[BEEF-vdW on rev-vdW-DF2 geometries] (111) face of bare copper, ordered monolayer of the carboxylic acid C3H6O2 (R-COOH → RCOO* + ½ H2, R = ethyl) (remark: this kind of calculation missed its lab check): packing density with the lowest energy per molecule (out of 3.64, 4.55 and 5.21) = 4.55 molecules/nm²
[r2SCAN+rVV10 on rev-vdW-DF2 geometries] hydroxylated α-Al2O3(0001), with 15.3 bridging OH per nm², ordered monolayer of the aminosilane C16H21NSi (O-H* + R-SiMe2(NMe2) → O-SiMe2R* + HNMe2, R = biphenyl-4-yl) (remark: this kind of calculation missed its lab check; at one density or more, includes a rearrangement of the surface): packing density with the lowest energy per molecule (out of 2.04, 2.56 and 3.41) = 2.04 molecules/nm²